When As1 Bi1 Mn1 O5 (space group P-1) is calculated with r²SCAN+U, the hole mass (at 12° from the normal to the ac plane) is 15 m_e.
We ran r²SCAN+rVV10 on C10H16O2 (space group P21) and found that its hole mass (along b) is 9.5 m_e and its hole mass (at 4° from c) is 12 m_e.
When Gd2 H4 Se1 (space group R-3m) is calculated with r2SCAN, the hole mass (in the ab plane) is 0.18 m_e and the hole mass (along c) is 3.3 m_e.
We ran r²SCAN+rVV10 on C14H24Si2 (space group C2/m) and found that its hole mass (along c) is 1.4 m_e and its hole mass (normal to the bc plane) is 8.5 m_e.
When Ge1 Se2 Zn1 (space group P3m1) is calculated with r²SCAN+rVV10, the hole mass (in the ab plane) is 0.60 m_e and the hole mass (along c) is 0.66 m_e.
We ran r2SCAN on B2 Ba1 O6 Sr2 (space group C2/m) and found that its hole mass (along b) is 1.0 m_e, its hole mass (normal to the bc plane) is 1.4 m_e and its hole mass (along c) is 9.8 m_e.
When calcium dialuminate (space group Pmn21) is calculated with r2SCAN, the hole mass (along c) is 3.3 m_e, the hole mass (along a) is 7.5 m_e and the hole mass (along b) is 11 m_e.
We ran r2SCAN on K5NaO3 (space group C2/m) and found that its hole mass (along b) is 3.1 m_e and its hole mass (at 2° from a) is 23 m_e.